Computed values

the aqueous cleavage of the Ta-O bond of TaO(OH)2-OTaO(OH)2 (a cluster model of Ta2O5) by acid hydrolysis with H3O⁺, 4 further explicit waters, etchant at 1 mol/L, hydrolysis by ωB97M-V/C-PCM//B3LYP-D4 (remark: this method missed its lab check; includes the metal's uptake of water; the metal may hold too few waters; forms with a further bridge, which can be much lower, were left out) -> Gibbs free energy of the reactant complex relative to the separated reactants at 25 °C -124.7 kJ mol⁻¹, ΔGTS relative to the free reactants for Ta–O bond scission at 25 °C -29.1 kJ mol⁻¹, ΔG(separated reactants → product complex) at 25 °C -49.5 kJ mol⁻¹
O_i point defect near the interface of a-SiO2 on a-InGaZnO4, d = 1.1 Å from interface 2 into a-InGaZnO4, bonding: 3 In (q = +2), 1 Ga + 2 Zn (q = -2) by TASK (remark: one site in one model; the defect moves or rebonds away from this site; the same calculation in HSE06 missed its lab check) -> effective correlation energy U for defect charge q = 0 0.55 eV